Calculations on tetragonal Ba$_{4}$HfTiZr$_{2}$O$_{12}$ [No. 139] with MACE-MPA-0 (machine-learned potential) yield a S-wave velocity of the polycrystalline material of 3.738 km s⁻¹ and a Θ$_{D}$ (elastic) of 504.6 K. With SCAN, we obtain for an atomically thin sheet of hexagonal BN [No. 187] (3-layer) an ionization potential (IP) of 6.02 eV. With MS2, we obtain for a sheet of Cr2I2ClBr3 a total magnetic moment per atom of 0.75 Bohr magnetons per atom. Calculations on an atomically thin sheet of trigonal MoSeTe [No. 164] (2-layer) with revTPSS yield a CBM depth below vacuum of 3.57 eV. Calculations on LiZnPTe3Se [P1] with PET-OMAD-S (machine-learned potential) yield a ΔH$_{f}$ of -0.26 eV per atom. With DFT (PBE), we obtain for lonsdaleite Si a length of lattice vector a of 3.850 Å, a lattice parameter c of 6.363 Å, a ρ of 2.283 g cm⁻³, an average nearest-neighbour interatomic distance of 2.363 Å and a minimum interatomic distance excluding H atoms of 2.363 Å. Experimentally, Si (P63/mmc) has a = 3.8, c = 6.28 Å (Si(IV), hexagonal hP4, 293 K, metastable phase). Experimentally, Si (diamond, Fd-3m) has a density of 2.329 g/cm³ (300 K). Calculations on a neutral Mn vacancy in VMn [Pm-3m] (32-atom cell, Mn-rich) with DFT (PBEsol) (remark: doubtful: it includes the strain energy of another functional's geometry) yield a formation enthalpy of 2.56 eV. With DFT (PBE), we obtain for orthorhombic Zr$_{2}$SiGeO$_{8}$ [No. 47] a hole effective mass (harmonic mean over directions) of 2.485 m₀.